Simulation summary

Q: What does r2SCAN+rVV10 give for AlAs(100) on top of Co3O4(100), coincidence cell 2?
A: The work of separation W_sep is 4.34 J m⁻², the closest atomic contact across the interface is 1.73 Å and the interface dipole is 0.0238 eV.

Task: estimate the r2SCAN+rVV10 with HSE06 band edges result for Fm-3m TbN(100) on F-43m AlP(100) (remark: 4f levels left out).
Answer: ΔEv (TbN relative to AlP) 0.106 eV and ΔEc (TbN relative to AlP) -1.43 eV

Q: What does r2SCAN+rVV10 give for Co2AlSi2(0001) on top of ZnGeO3(0001) (remark: this method failed a lab check: work of separation)?
A: The work of separation W_sep is 0.989 J m⁻².

Q: What does r2SCAN+rVV10 give for PbS(100) on top of CrN(100)?
A: The work of separation W_sep is 1.01 J m⁻², the closest atomic contact across the interface is 2.70 Å and the interface dipole is -0.609 eV.

Task: estimate the r2SCAN+rVV10 result for LaOS(111) on top of AgBr(100), coincidence cell 2.
Answer: work of separation W_sep 0.946 J m⁻², closest atomic contact across the interface 2.30 Å and interface dipole -1.87 eV

Q: What does r2SCAN+rVV10 with HSE06 band edges give for a film of ZnIn2Se4(001) on cubic SrZrO3(100), coincidence cell 2?
A: The ΔEv (ZnIn2Se4 relative to SrZrO3) is 1.56 eV and the ΔEc (ZnIn2Se4 relative to SrZrO3) is -1.47 eV.

Task: estimate the r2SCAN+rVV10 with HSE06 band edges result for the hexagonal C(0001)/IrF3(0001) contact (remark: this method failed a lab check: a barrier's change between two metals on one substrate).
Answer: n-SBH 2.12 eV and p-SBH 1.11 eV

Q: What does r2SCAN+rVV10 give for AgYTe2(001) on top of trigonal SiO2(01-11)?
A: The closest atomic contact across the interface is 2.10 Å.

Task: estimate the r2SCAN+rVV10 result for ZrGe(010) on top of Ru(0001), coincidence cell 2.
Answer: work of separation W_sep 3.86 J m⁻², closest atomic contact across the interface 2.41 Å and ΔΦ (ZrGe relative to Ru) -1.56 eV

Task: estimate the r2SCAN+rVV10 with HSE06 band edges result for a film of RuSb2(101) on RbCl(100).
Answer: ΔEv (RuSb2 relative to RbCl) 3.46 eV and ΔEc (RuSb2 relative to RbCl) -2.31 eV

Q: What does r2SCAN+rVV10 give for Cc Ga2Se3(010) on Pnma CaTiO3(001)?
A: The work of separation W_sep is 0.996 J m⁻², the closest atomic contact across the interface is 1.88 Å and the interface dipole is 1.17 eV.

Q: What does r2SCAN+rVV10 give for Al4C3(0001) on top of hexagonal BN(0001)?
A: The work of separation W_sep is 0.374 J m⁻², the closest atomic contact across the interface is 3.50 Å and the interface dipole is 0.369 eV.

Task: estimate the r2SCAN+rVV10 result for In(110) on top of Nb2Se(001), coincidence cell 2.
Answer: work of separation W_sep 0.948 J m⁻², closest atomic contact across the interface 2.87 Å and ΔΦ (In relative to Nb2Se) 0.367 eV

Task: estimate the r2SCAN+rVV10 result for PtSn(10-10) on top of Li2AgSb(110) (remark: this method failed a lab check: work of separation).
Answer: work of separation W_sep 1.19 J m⁻²

Q: What does r²SCAN give for IrTa deposited on a-HfSiO4 (remark: a learned potential made the glass)?
A: The separated-electrode WF is 4.01 eV and the work of separation with slabs frozen at the interface geometry is 2.19 J m⁻².

Task: estimate the r2SCAN+rVV10 with HSE06 band edges result for a film of InGaN2(010) [wurtzite (10-10)] on Ta3N5(110).
Answer: ΔEv (InGaN2 relative to Ta3N5) -0.367 eV and ΔEc (InGaN2 relative to Ta3N5) -1.01 eV

Q: What does r²SCAN give for the (11-22) Y5Pb3 surface (space group P6_3/mcm)?
A: The electron work function is 3.52 eV.

Task: estimate the r2SCAN+rVV10 result for CaB2O4(101) on top of Rb2CaH4(001).
Answer: work of separation W_sep 0.584 J m⁻², closest atomic contact across the interface 1.38 Å and interface dipole 1.83 eV

Q: What does r2SCAN+rVV10 with HSE06 band edges give for F-43m YNiBi(110) on P42/mnm SnO2(100)?
A: The ΔEv (YNiBi relative to SnO2) is 3.48 eV and the ΔEc (YNiBi relative to SnO2) is 0.845 eV.

Q: What does r2SCAN+rVV10 give for Nb2Se3(10-1) on top of Ga2AsP(100) [zincblende (110)] (remark: this method failed a lab check: work of separation)?
A: The work of separation W_sep is 0.304 J m⁻².

Q: What does r2SCAN+rVV10 with HSE06 band edges give for a film of Li3NbO4(100) on Ba3TiS5(001)?
A: The ΔEv (Li3NbO4 relative to Ba3TiS5) is -3.03 eV and the ΔEc (Li3NbO4 relative to Ba3TiS5) is 0.248 eV.

Q: What does r2SCAN+rVV10 with HSE06 band edges give for a film of ScNiSb(110) on PbZrO3(100), coincidence cell 2?
A: The ΔEv (ScNiSb relative to PbZrO3) is 1.98 eV and the ΔEc (ScNiSb relative to PbZrO3) is -1.20 eV.

Q: What does r²SCAN give for a Ru2Si contact to Si(001), with segregated As?
A: The interfacial energy is -0.0424 J m⁻².

Task: estimate the r2SCAN+rVV10 with HSE06 band edges result for PbO on MoSe2 (remark: this method failed a lab check: barrier for holes).
Answer: ΔEv (MoSe2 relative to PbO) -0.0865 eV

Task: estimate the r2SCAN+rVV10 result for Li(110) on top of AlB2(10-11), coincidence cell 3.
Answer: work of separation W_sep 1.79 J m⁻², closest atomic contact across the interface 2.22 Å and ΔΦ (Li relative to AlB2) -1.12 eV

Task: estimate the r2SCAN+rVV10 with HSE06 band edges result for Fm-3m Ag(110) on I41/amd ThCl4(101) (remark: this method failed a lab check: a barrier's change between two metals on one substrate).
Answer: n-SBH 0.789 eV and p-SBH 4.29 eV

Task: estimate the r2SCAN+rVV10 result for Rb2HgO2(001) on top of HfGeTe4(010).
Answer: work of separation W_sep 0.149 J m⁻², closest atomic contact across the interface 3.47 Å and interface dipole -1.27 eV

Task: estimate the r2SCAN+rVV10 with HSE06 band edges result for a film of Sn(100) on ThO2(110).
Answer: n-SBH 2.62 eV

Q: What does r2SCAN+rVV10 with HSE06 band edges give for a film of SiO2(100) (I-42d) on BaSnO3(110)?
A: The ΔEv (SiO2 relative to BaSnO3) is -1.53 eV and the ΔEc (SiO2 relative to BaSnO3) is 3.72 eV.

Task: estimate the r2SCAN+rVV10 result for a film of Sb(0001) on TiC(001).
Answer: work of separation W_sep 0.580 J m⁻², work of adhesion (limited to the metal's work of cohesion) 0.577 J m⁻², Young contact angle θY 22.8 deg and interfacial separation 2.58 Å

Q: What does r2SCAN+rVV10 give for ordered MgTe0.5Se0.5 (space group R3m)?
A: The magnetization M is 0.00 Bohr magnetons per atom.

Q: What does r2SCAN+rVV10 give for a film of Au(111) on Nb2O5(110)?
A: The interfacial separation is 2.34 Å.